{"compound": "Pb5Se4Te", "space_group": "Immm", "method": "rev-vdW-DF2", "ΔHf [eV per atom]": -0.6}
{"compound": "TiVTa2O8", "space_group": "#44", "method": "optB86b-vdW", "remark": "doubtful: it includes the strain energy of another functional's geometry", "ΔE_mix vs. I41md TiTaO4 and I41md VTaO4 [meV atom⁻¹]": -12.27}
{"compound": "Mo4S7Te", "space_group": "R3m", "method": "BLYP", "ΔHf [eV per atom]": -0.6}
{"compound": "CaCrBr5Cl", "space_group": "#1", "method": "r2SCANh", "computed energy gap [eV]": 0.5}